Au2InSn [P-3m1], 2 + 2 superlattice | PET-OMAD-S (machine-learned potential) | G<sub>Hill</sub>: 22.88 GPa | Hill-averaged Young's modulus: 62.96 GPa | ν<sub>VRH</sub>: 0.376 | longitudinal sound velocity v<sub>l</sub> (polycrystalline): 3.125 km/s | polycrystalline transverse sound velocity: 1.394 km/s | θ<sub>D</sub> from elastic constants: 166.8 K
TaNbNi<sub>3</sub> [P2<sub>1</sub>/m], 2/2 superlattice | LDA | average DOS within approximately ±0.4 eV of the Fermi level: 0.610 states/eV per atom
YCu<sub>3</sub>P<sub>2</sub> [P-3m1] | SCAN (remark: doubtful: it includes the strain energy of another functional's geometry) | formation energy: -0.65 eV/atom
NbMoAs<sub>2</sub> [Imm2], 1/1 superlattice | PBEsol | formation energy: -0.51 eV/atom
BSe, sheet, two layers, turned 180°, Se over B | LDA | electron affinity (EA): 3.55 eV
ScPtPdZn [I-4m2] | BEEF-vdW | V/N: 16.3 Å³ per atom
AlGaSSe<sub>2</sub> [Imm2], 1/1 superlattice | RS-DDH | median ħω of optical transitions: 7.255 eV
AcHClI [R3m] | r²SCAN+D3(BJ) | harmonic mean of the directional hole effective masses: 1.750 m₀
LiLa<sub>2</sub>AuO<sub>2</sub>S<sub>2</sub> [P-4m2] | vdW-DF2 | harmonic mean of the directional hole effective masses: 0.740 m₀
Li<sub>2</sub>CaPH [Cmcm] | SevenNet-0 (machine-learned potential) | V/N: 15.5 Å³ per atom
BaLu<sub>2</sub>O<sub>2</sub> [I4/mmm] | r²SCAN | V/N: 27.3 Å³ per atom
Sc<sub>3</sub>Hf [P2<sub>1</sub>/m] | LDA (remark: doubtful: it includes the strain energy of another functional's geometry) | formation energy: 0.06 eV/atom
full-Heusler VRu<sub>2</sub>Si | PBEsol (remark: not the ground state; doubtful: two programs disagree under PBEsol) | k (193 nm): 2.426
HfZrNi<sub>2</sub>Au<sub>2</sub>Al<sub>2</sub> [P3m1], 1/1 superlattice | PBEsol | V/N: 16.1 Å³ per atom
AlSiSb [P3m1] | PET-MAD-S 1.6 (machine-learned potential) | formation energy: -0.04 eV/atom
SiGeO<sub>4</sub> [I-4], 3/3 superlattice | HSE06 | volumetric mass density: 2.878 g/cm^3 | mean NN distance: 1.661 Å | length of lattice vector a: 5.024 Å | unit-cell edge length c: 22.59 Å | mean bond length at the Si site for 4-fold coordination: 1.617 Å | mean bond length at the Ge site for 4-fold coordination: 1.730 Å
Hf<sub>4</sub>ZrTiN<sub>2</sub> [Cmmm], 2/2 superlattice | HSE06 | calculated band gap: 0.00 eV
Al<sub>2</sub>SSe<sub>2</sub> [I4<sub>1</sub>md] | PBEsol+D3(BJ) (remark: doubtful: it includes the strain energy of another functional's geometry) | formation energy: -0.82 eV/atom
huanzalaite (MgWO<sub>4</sub>) | r²SCAN | formation energy: -2.65 eV/atom [measured: formation enthalpy = -1515.9 kJ/mol (298.15 K, emf)]
ordered Ba₀.₅Ca₀.₅Se₀.₂₅S₀.₂₅Te₀.₅ [Pm], superlattice with a 1 + 1 repeat | PBEsol | V/N: 32.1 Å³ per atom
Ir<sub>2</sub>PtNi [I-4m2] | MS1 | average DOS within approximately ±0.4 eV of the Fermi level: 1.107 states/eV per atom
MnFe2Ge [P4/mmm] | r²SCAN | V/N: 12.4 Å³ per atom
Ni [Fm-3m] | LDA | calculated band gap: 0.00 eV [measured: band gap = 0 eV (a metal, no gap)]
CdCN2 [R-3m] | HSE06 | calculated band gap: 3.61 eV